First-principles data

crystal  symmetry  case  theory  remark  result
bare AlN(10-10)  -  surface N atom (bonded to 4 Al; 0.1 Å below the adsorbate-free surface's top heavy atom; one of 2 alike) beside reacted WF6 (split into F4W (on Al and N) and 2 × F (on Al)), coverage 1.08 per nm²  r²SCAN on r²SCAN+rVV10 geometries  other products may be lower  ground-state Bader charge of N -2.39 e; Bader atomic charge q(N) in the core-hole final state, hole charge counted -1.75 e
bare Ru(0001)  -  bis(cyclopentadienyl)ruthenium adsorbed on a full inhibitor layer of butylphosphonic acid (bound by BuPO3H2 → PC4H10O3* + ½ H2; 5.7 per nm²), 1.57 nm² cell  rev-vdW-DF2//r²SCAN+rVV10  not checked against measurements; the reference layer relaxed to a lower form  molecular E_ads, negative for exothermic adsorption -0.49 eV
gas-phase ion-pair formation e⁻ + ZnEt(NCO) → ZnEt⁺ + NCO⁻ + e⁻  -  -  r²SCAN-D4//ωB97X-D3(BJ)  not checked against measurements  reaction threshold energy from thermochemistry at 0 K 8.15 eV
clean tungsten (110) surface  -  reaction HfCp(NMe2)3 → C11H22HfN3* + H* (by C-H scission; HfCp(NMe2)3 = (cyclopentadienyl)tris(dimethylamido)hafnium) at a full inhibitor layer of 1,3-dimethylimidazol-2-ylidene (bound by IMe → C5H7N2* + ½ H2; 3.4 per nm²), 1.48 nm² periodic slab, gas held at 10 Pa  transition-state theory on optB88-vdW//r²SCAN+rVV10  not checked against measurements; an unconfirmed saddle; with estimated vibrations  Arrhenius activation energy of the reaction from the adsorbed state at 250 °C 1.76 eV; log k (base 10, k in s⁻¹) for the surface reaction from the adsorbed state at 250 °C -8.7; log10 of the reactive sticking probability at 250 °C -19.2
Mo  Im-3m, #229  vacancy-assisted Nb migration, replacing molybdenum, with a molybdenum-site vacancy as its partner  RPBE on r²SCAN geometries  the same calculation in r2SCAN missed its lab check on differences between solutes  diffusion activation energy at the equilibrium vacancy concentration 4.01 eV; activation energy of diffusion at a fixed vacancy concentration 1.22 eV
low-density non-crystalline InGaZnO4 (mass density 5.24 g/cm³)  -  O atom (bonded to 1 Ga and 2 Zn; to 1 In, 1 Ga and 1 Zn without the defect; 1.63 Å from the defect) at an O vacancy (charge +2; the missing O was bonded to 1 In, 2 Ga and 1 Zn; nearest metals Ga at 1.9 Å, Ga at 2.0 Å, Zn at 2.1 Å, In at 2.5 Å and Zn at 3.7 Å)  r²SCAN  such values missed their lab check; a learned potential made the glass; includes a lasting rearrangement of the glass  ¹⁷O C_Q 5.57 MHz; EFG asymmetry parameter η 0.71
SiF2I2* -> SiFI2* + F* on IrSi(011) with Si termination, in the b < a < c setting  -  -  r²SCAN+rVV10//rev-vdW-DF2  the same calculation in rev-vdW-DF2 missed its lab check; only an estimate, as no saddle converged  Ea from the adsorbed reactant 0.62 eV; ETS relative to the gas-phase reactant -0.09 eV
amorphous WO3 surface bearing 4.1 OH groups per square nanometer, a model of the native oxide on W metal  -  reaction O-H* + RuO4 → O* and (RuO4·H)*, surface cell area 1.46 nm²  r²SCAN+rVV10  this method missed its lab check on barriers; one patch of a glass that a learned potential made  activation barrier from the adsorbed state 1.24 eV; ΔETS (vs. separated reactants) 0.55 eV
α-quartz SiO2  -  Fe replacing Si (FeSi), net magnetization 4 μB (q = 0), 5 μB (q = -1), metastable geometry for q = -1  DD-r²SCAN  the carrier changes its orbital on the way; from an extrapolated curve; such barriers missed their lab check, and real ones can be far lower  classical hole capture barrier at charge -1 from the configuration coordinate diagram 0.90 eV
2×2 In adatom structure of clean InN(0001)  -  reaction GaCH3(g) → GaCH3* (adsorption of a growth species), 1.30 nm² supercell  HSE06-D3(BJ)//r²SCAN+rVV10  not checked against measurements  E_ads (negative for exothermic adsorption) -2.69 eV
monoclinic HfO2  -  pair made of Al replacing Hf and N replacing O (AlHf–NO), charge +1, spin 1/2, on the O site with 3 Hf at a mean 2.08 Å, about C1 symmetry, nucleus: Al with 4 O at 1.86 to 1.89 Å and 1 N at 1.88 Å, part of the defect, 1.88 Å from the atom with the most spin  r²SCAN on HSE06 geometries  this charge is never the stable one  ²⁷Al quadrupolar coupling constant -10.4 MHz; atomic spin population (Voronoi partitioning) -0.003 electrons
β-Si3N4  -  Sb replacing Si (SbSi), charge 0, spin 1/2, about Cs symmetry, nucleus: Si with 4 N at 1.70 to 1.73 Å, 3.23 Å from the atom with the most spin  DD-PBE0 on HSE06 geometries  this charge is never the stable one  atomic spin population (Voronoi partitioning) 0.006 electrons
bixbyite In2O3  -  Ga replacing In (GaIn), In(S6) site, q = +2, without phonon-carrier scattering, n_def = 1e20 cm⁻³  PBEsol (partly with r²SCAN force constants) + T-matrix and Boltzmann transport  the same calculation in r2SCAN missed its lab check on dopants that give free carriers; rough, as an atom is too loosely held to be harmonic  average phonon-defect relaxation rate 1/τ at 0.5 THz, mass mismatch only 0.0026 ns⁻¹; average phonon-defect relaxation rate 1/τ at 1 THz, mass mismatch only 0.041 ns⁻¹; average phonon-defect relaxation rate 1/τ at 1.5 THz, mass mismatch only 0.21 ns⁻¹; average phonon-defect relaxation rate 1/τ at 2 THz, mass mismatch only 0.76 ns⁻¹; average phonon-defect relaxation rate 1/τ at 3 THz, mass mismatch only 8.2 ns⁻¹; average phonon-defect relaxation rate 1/τ at 4 THz, mass mismatch only 16 ns⁻¹
bare Si(100), with buckled dimers (p(2×2))  -  C atom (bonded to 3 H and C; one of 2 alike) of intact adsorbed AlMe2(OiPr), coverage 0.85 per nm²  HSE06 ΔSCF on r²SCAN+rVV10 geometries  its lab check passed, but had no case like this; at best metastable, as a reacted form is lower  binding energy Eb of the carbon 1s level with respect to the vacuum level of the surface without adsorbates (calibrated to one measured line) 289.75 eV
In-Ga-Zn oxide (amorphous, 1:3:2 metal atomic ratio)  -  Zn atom (bonded to 4 O; to 5 O without the defect; 1.72 Å from the defect) at an O vacancy (charge +2; the missing O was bonded to 1 In, 1 Ga and 1 Zn; nearest metals Zn at 1.7 Å, Ga at 2.0 Å, In at 2.3 Å, Ga at 2.6 Å and Ga at 2.8 Å)  r²SCAN  such values missed their lab check; a learned potential made the glass  QCC C_Q for Zn-67 -17.9 MHz; EFG asymmetry parameter η 0.28
CF2O* dissociation to CFO* + F* at the (111) surface of iridium  -  -  optB88-vdW//rev-vdW-DF2  the same calculation in rev-vdW-DF2 missed its lab check  Ea from the adsorbed reactant 0.06 eV; ETS relative to the gas-phase reactant -0.43 eV
Ga dangling bond (backed by three N) with added H near the interface of SiO2 on the polar faces of GaN  -  distance from interface 1 0.7 Å, within GaN, (0001) Ga-face in contact with SiO2  r²SCAN  one site in one model; a lower structure may be missing; not checked against measurements  detachment energy of hydrogen as a free atom, with the charge state staying at 0 3.38 eV; binding energy relative to an isolated H atom (positive if bound) with the Fermi level at the valence band maximum of GaN 1.07 eV; H binding energy Eb (free-atom reference, positive if bound, EF at GaN midgap) 2.25 eV; energy cost of removing the bound H as a free atom with EF at the conduction band edge of GaN 3.38 eV
amorphous HfO2 on an amorphous In3GaZn2O8 substrate  -  Ga atom (bonded to 4 O at 1.81 to 1.87 Å; 1.0 Å into the amorphous In3GaZn2O8 from the interface) in a stack  HSE  one small model of the interface  net charge on Ga from ground-state IAO population analysis 1.03 e
HfCl3 adsorbed on Hf/N-terminated HfN(100)  -  -  optB88-vdW//rev-vdW-DF2  the same calculation in rev-vdW-DF2 missed its lab check on binding energies  ΔG_ads (harmonic approximation, 200 °C, 10 Pa) -2.72 eV; ΔG_ads (harmonic approximation, 300 °C, 10 Pa) -2.43 eV; ΔG_ads (harmonic approximation, 400 °C, 10 Pa) -2.14 eV
beta-SiC  -  Ta replacing Si (TaSi), lowest formation energy configuration for each q  HSE  not checked against measurements  elastic dipole P at charge +1, Fermi level at the valence band maximum, with Pij = P δij (positive for expansion of the host) 10.7 eV
Hf/InSe monolayer with one upper-face Se monovacancy (one Hf atom, no substrate)  -  at the site with the largest binding energy  r²SCAN+rVV10  the atom pulls one of the sheet's from its place; a lower state that displaces an atom of the sheet isn't counted  z coordinate relative to the sheet's mid-plane -0.03 angstrom; Bader effective charge of Hf, positive for electron loss 1.28 e; Hirshfeld spin moment of Hf 0.00 Bohr magnetons; net magnetic moment (spin) 0 Bohr magnetons; minimum Hf–In separation 2.81 angstrom; minimum Hf–Se separation 2.83 angstrom
gas-phase dissociative ionization e⁻ + BH2(SiMe3) → BH(SiMe3) + H⁺ + 2 e⁻  -  -  ωB97M-V//ωB97X-D3(BJ)  not checked against measurements  reaction threshold energy from thermochemistry at 0 K 17.76 eV
anion dissociation (SiHFCl⁻ → SiHCl + F⁻, gas phase)  -  -  ωB97M-V//ωB97X-D3(BJ)  not checked against measurements  energy of dissociation at 0 K 3.80 eV
2H-MoS2  P63/mmc  Ir on Mo's site  DD-RSH-CAM  -  zero-phonon transition energy for hole capture by the q = -1 defect 0.79 eV; relaxation energy E_rel (hole capture, initial charge -1) 0.20 eV; average phonon energy ⟨ħω⟩ for hole trapping at a defect of charge -1 19 meV; crossing-point barrier for nonradiative multiphonon hole capture by the center in charge state -1 0.44 eV; peak emission energy Eem for hole capture at charge -1 (if radiative) 0.59 eV; PL FWHM (300 K, hole capture, initial charge -1) 0.25 eV
dissociative (e,2e) reaction of gas-phase SiCl3(OSiH3) leading to neutral SiCl3 and structurally rearranged SiH3O⁺  -  -  ωB97M-V//ωB97X-D3(BJ)  not checked against measurements  reaction threshold energy from thermochemistry at 0 K 11.93 eV
isolated Ge⁰–Os⁰ atom pair  -  vs. Ecm, classical scattering on the repulsive part of V(r), lowest state found  scalar-relativistic PBE0  not checked against measurements  MTCS at 100 eV 4.60 Å²; MTCS at 300 eV 2.97 Å²; MTCS at 1000 eV 1.69 Å²; MTCS at 3000 eV 0.951 Å²
Mg/Ta-substituted SrHfO3 in the perovskite structure (1 Hf-site Mg and 2 Hf-site Ta per 8 f.u.)  -  lowest-energy configuration in the search, zero-stress geometry, symmetry P-1  r²SCAN+rVV10  not checked against measurements  average bond length dav of Hf 2.072 angstrom; length of the shortest bond to any hafnium atom 2.043 angstrom; effective coordination number of Hf 6; maximum deviation of hafnium from its ideal crystallographic position 0.00 angstrom; maximum deviation of oxygen from its ideal crystallographic position 0.48 angstrom
gas-phase reaction [InH2Me]2 → 2 InH2Me  -  -  ωB97M(2)//PBE0-D3(BJ)  not checked against measurements  298 K dissociation enthalpy 98.7 kJ mol⁻¹
a-In-Ga-O (cation ratio In:Ga = 3:1)  -  In atom (with a share of the trapped electrons; neighbours O at 2.09, 2.10, 2.13 and 2.37 Å; nearest metal In at 2.98 Å; 3.73 Å from the defect) at interstitial H (charge -1; as a hydroxyl; nearest metals In at 2.6 Å, In at 2.8 Å, In at 2.8 Å, In at 2.9 Å and Ga at 3.0 Å)  LAK ΔSCF on r²SCAN geometries  not checked against measurements; a learned potential made the glass; the structure isn't a minimum in HSE06; it may ionize in a larger cell; metals trap two of the electrons, and in HSE06 such forms are almost never as stable as charge +1; includes a lasting rearrangement of the glass; without the cell's charged background, about 0.2 eV higher per unit of positive charge  In 3d binding energy relative to the average for indium in the defect-free film -0.20 eV
AlH(N(CH3)2)2 adsorbed on Al-terminated Al3Ta(110)  -  -  rev-vdW-DF2  -  change in zero-point energy upon adsorption 0.06 eV; net Bader charge of the adsorbate -0.86 e; ΔΦ (after minus before adsorption) at one adsorbate per 1.4 nm² -0.75 eV; highest adsorbate normal-mode frequency (harmonic approximation) 3018 cm-1
amorphous In-Ga-Zn oxide (In:Ga:Zn = 1:1:2)  -  Zn atom (bonded to 4 O; 3.99 Å from the defect) at an O vacancy (charge +2; the missing O was bonded to 1 In, 1 Ga and 2 Zn; nearest metals Zn at 1.8 Å, In at 2.3 Å, Zn at 2.5 Å, Zn at 3.0 Å and Ga at 3.1 Å)  HSE06 on r²SCAN geometries  such values missed their lab check; a learned potential made the glass; includes a lasting rearrangement of the glass  QCC C_Q for Zn-67 19.5 MHz
heterobilayer with WS2 on top of polar CuInP2Se6  -  2×2-on-1×1 interface, polar layer strained to the common lattice, with both its dipole and its Cu side facing away from WS2  rev-vdW-DF2 with spin-orbit coupling  not checked against measurements  valence-band offset ΔEv (WS2 minus polar layer) 0.017 eV; valence band maximum of WS2 relative to the vacuum level below the polar layer -5.354 eV